Computed values

non-crystalline In–Ga–Zn oxide with [In]:[Ga]:[Zn] = 2:3:1, Ga atom (with a share of the trapped electrons; neighbours O at 1.93, 1.95 and 1.99 Å; nearest metal Zn at 2.51 Å; 1.77 Å from the defect) at an O vacancy with one H 3.9 Å away (charge -1; as H on metal; the missing O was bonded to 1 In, 2 Ga and 1 Zn; the metals nearest to the vacant site are Zn at 1.5 Å, Ga at 1.8 Å, Ga at 2.1 Å, Zn at 2.6 Å and In at 3.6 Å) by r2SCAN ΔSCF (remark: not checked against measurements; a learned potential made the glass; metals trap two of the electrons, and in HSE06 such forms are almost never as stable as charge +1; without the cell's charged background, about 0.2 eV higher per unit of positive charge) → core-level Ga 2p binding-energy shift (relative to its element's mean in the defect-free film) -0.98 eV
adsorbed P atom on ScSi(010) with Sc termination, axes c < a < b, 1.7 P atoms/nm², most stable site by rev-vdW-DF2 → largest displacement of a host atom 0.42 Å, strain energy of the host lattice 0.67 eV
monoclinic hafnia in P21/c, No. 14, Y substituting for Hf adjacent to a Li interstitial (Y_Hf–Li_i), charge +1, spin 1/2, about C1 symmetry, nucleus: Hf with 7 O at 2.03 to 2.23 Å, 2.23 Å from the atom with the most spin by PBEsol on HSE06 geometries (remark: a lower, rearranged state exists; the isotropic part lacks core polarization) → isotropic ¹⁷⁷Hf hyperfine coupling a -9.86 MHz, axial ¹⁷⁷Hf hyperfine coupling b (A∥ = a + 2b) -0.33 MHz
AlH3(N(CH3)3) adsorbed on Al/Cu-terminated θ-CuAl2(101) by r2SCAN+rVV10//rev-vdW-DF2 (remark: the same calculation in rev-vdW-DF2 missed its lab check on binding energies; a bond is so stretched that an adsorbate may be little more than its pieces) → harmonic free energy of adsorption at 10 Pa (200 °C) -0.09 eV, harmonic free energy of adsorption at 10 Pa (300 °C) 0.18 eV, harmonic free energy of adsorption at 10 Pa (400 °C) 0.44 eV
GaN (gallium(III) nitride) in P63mc, No. 186, (10-10) cleavage through a layer of substitutional In on Ga sites, wurtzite, 1.51 In atoms/nm² (1 per 4 primitive surface cells), charge-neutral supercell, cleaved across an interlayer spacing of 1.84 Å, both faces terminated by Ga and N by HSE06 on r2SCAN geometries (remark: not checked against measurements) → change in the relaxed work of separation per In atom (its segregation energy from the crystal to the new surface, negative if it embrittles) -0.18 eV, relative change in the relaxed work of separation (from the pure crystal's) -1.2 %, relaxed work of separation (both faces together) 3.54 J/m²
reconstructed amorphous SiO2 with free OH, plus 5.5 HF per nm², recoil ejection of SiF2 from the surface, 19.89 eV recoil of SiF2 as a whole along the outward surface normal, 2 Si-O bonds to the surface, Si 2.10 Å below the highest atom, 1.45 nm² cell, 0 K, single trajectory, departing fragment = kicked atoms plus any ligands still attached, minus any atoms that broke away by r2SCAN molecular dynamics (remark: a learned potential made the glass) → greatest force pulling the departing fragment back 7.07 eV/Å, rise of the departing fragment at the greatest force 1.17 Å
alpha-quartz germania, O monovacancy adjacent to a H interstitial (V_O–H_i), charge -1, atom: O with 1 H at 0.97 Å, 2 Ge at 2.01 to 2.02 Å and 2 O at 2.52 to 2.53 Å, part of the defect by r2SCAN (remark: the vacancy's electrons may be shared out unevenly) → Bader charge of O (ground state) -1.31 e, change in the Bader charge of O (from the perfect crystal) -0.05 e
ZrCl4/anatase-TiO2(001), clean surface, molecularly adsorbed at 0.78 per nm² by RPBE-D3//r2SCAN+rVV10 (remark: not checked against measurements; the real surface's reconstruction is left out; the surface is metastable, as it has a lower form; a bond of the surface opens) → adsorption energy (negative if bound) -2.94 eV
amorphous Ga2O3, O atom (neighbours Ga at 1.79 Å (which has 4 O), Ga at 1.88 Å (5 O), Ga at 1.99 Å (5 O); 1.44 Å from the defect) at an O vacancy (charge +2; the missing O was bonded to 3 Ga; nearest metals Ga at 1.6 Å, Ga at 2.1 Å, Ga at 2.2 Å, Ga at 3.1 Å and Ga at 3.3 Å), 1 eV broadening, energy scale calibrated to ZnO's measured peak by r2SCAN with a full core hole (remark: not checked against measurements; a learned potential made the glass; includes a lasting rearrangement of the glass) → peak cross-section of the O K-edge absorption (1st of 3 peaks) 1.52 Mb, peak cross-section of the O K-edge absorption (2nd of 3 peaks) 0.63 Mb, peak cross-section of the O K-edge absorption (3rd of 3 peaks) 0.46 Mb
CH3OH adsorbed on Mo(321) already carrying 3.6 N(CH3)2 adsorbates per square nanometre, cell cross-section 1.11 nm^2 by RPBE//rev-vdW-DF2 (remark: the same calculation in rev-vdW-DF2 missed its lab check on clean surfaces) → adsorption energy (negative if bound) 0.67 eV, change in adsorption energy from the clean surface (positive if weaker) 1.12 eV
Co2Si in the amorphous state, melt-quench structure, initially aligned spins, no thermal disorder by r2SCAN + Kubo-Greenwood on PBEsol geometries (remark: the same calculation in PBEsol missed its lab check on glasses; this functional tends to overestimate metals' moments; a learned potential made the glass) → residual resistivity of one spin channel alone (spin parallel to the starting moments) 260 μΩ cm, residual resistivity of one spin channel alone (spin antiparallel to the starting moments) 580 μΩ cm
Ti2AlC in P63/mmc, No. 194, vacancy-mediated migration of Ca, substituting for Al, as a complex with a vacant Al site by r2SCAN (remark: this method missed its lab check; a structure wasn't relaxed in its final electronic state; diffusion in real samples may be far faster) → activation energy of diffusion with equilibrium vacancies (against bulk Al) 3.88 eV